| compound | case | method | remark | result |
|---|---|---|---|---|
| OH-terminated amorphous Al2O3 (7.2 OH nm⁻²) | reaction [C2H5O]* + MoCl5 → Cl* + [C2H5O]MoCl4 at a full inhibitor layer of ethanol (bound by EtOH + OH* → C2H5O* + H2O; 5.4 per nm²), in-plane cell area 1.11 nm², pressure of the gas 10 Pa | transition-state theory on HSE06-D3(BJ)//r2SCAN+rVV10 | not checked against measurements; in the adsorbed product the ligand only bridges to the surface; one patch of a glass that a learned potential made; the slab has a lower form; with estimated vibrations | kB T² d ln k_des/dT for the gaseous product at 400 °C 1.30 eV; lg(k_des/s⁻¹) for gaseous product desorption, T = 400 °C 11.2 |
| amorphous HfF4 | reaction Hf* + 4 F* + 2 H2(g) → Hf vacancy + HfH2F2(g) + 2 HF(g) at a top Hf atom (originally bonded to 6 F), lateral cell area of 1.39 nm² | HSE06-D3(BJ)//r2SCAN+rVV10 | r2SCAN+rVV10 missed its lab check on which materials etch; one site of one small amorphous model | overall energy of reaction per atom etched 6.83 eV |
| SiO2(101) surface (α-cristobalite) bearing 4.9 OH/nm² as single silanols | reaction O-SiMe2(NMe2)* + N2H4 → O-SiMe2(NHNH2)* + HNMe2 (co-reactant's ligand exchange; following O-H* + SiMe2(NMe2)2 → O-SiMe2(NMe2)* + HNMe2; the grafted Si is bonded to one O of the surface), 1.63 nm² slab cell | ωB97M-V//r2SCAN+rVV10 | not checked against measurements | pre-reaction adsorption energy, negative when bound -0.79 eV; ΔE_rxn from the separated reactants to the separated products 0.25 eV; E_rxn at the most stable site found (separated products vs. separated reactants) -0.10 eV; energy of the adsorbed products relative to the separated reactants, before desorption -0.15 eV; desorption energy E_des (gaseous product) 0.40 eV |
| aqueous half-reaction [CuI(H2O)4]⁺ + e⁻ ⇌ [CuI(H2O)3] + H2O | - | ωB97M-V/SMD//B3LYP-D4 with 12 explicit outer waters | the method's mean absolute error on like measurements is 0.19 V | standard electrode potential vs SHE 0.48 V |
| lone Ir adatom on stepped Co(0001) at the B step (triangular microfacet) | - | RPBE | the same calculation in r2SCAN+rVV10 missed its lab check on metal adatoms; one such structure, met by chance | E_ads relative to the isolated atom, incorporated or surface-restructured configuration -6.197 eV |
| the 180° domain wall on (110) in polar orthorhombic (Pca21) ZrO2 | with the tetragonal pattern reversed and the polar layers in register | HSE06 on r2SCAN+rVV10 geometries | not checked against measurements | calculated band gap (of a single domain, on the supercell's k-mesh) 5.57 eV; calculated band gap (with the walls, on the supercell's k-mesh) 5.55 eV; VBM shift relative to a single domain -0.02 eV; change in conduction band minimum from the single-domain value -0.04 eV |
| gas-phase ion-pair formation e⁻ + SeH(NEtMe) → SeH⁻ + NEtMe⁺ (rearranged) + e⁻ | - | CCSD(T)//ωB97X-D3(BJ) | not checked against measurements | 0 K thermochemical threshold energy 5.13 eV |
| Ru–CH2CHCHCH2 bond cleavage in adsorbed Ru(CH2CHCHCH2), giving Ru* + CH2CHCHCH2*, on Ru(10-11) | - | r2SCAN+rVV10//rev-vdW-DF2 | this method puts whole depositions too far uphill | reaction energy with each species adsorbed separately -0.19 eV |